Calculated properties

With DFT (PBEsol), we obtain for SrMoTeO₆ in P312 (fixed SrMnTeO₆ cell) a B_0 of 143 GPa.
Calculations on HfSiC₂ in R3m with SevenNet-0 (machine-learned potential) yield a V/N of 13.0 Å³/atom.
Calculations on Ti₅Pt₄Al in P4/mmm with r2SCAN+rVV10 yield a V/N of 15.6 Å³/atom.
Calculations on FeBiO₄ in I4₁/a (1.5 GPa) with DFT (PBEsol) yield a magnetization M of 0.50 μ_B/atom.